Task: estimate the r²SCAN result for S solute at the fcc Cu Σ5 (001) twist grain boundary (Cu substitutional site, 1.1 Å off the boundary plane, 1 solute/0.64 nm²) (remark: this method missed its lab check).
Answer: E_seg relative to a substitutional site in bulk Cu (negative if bound) -0.70 eV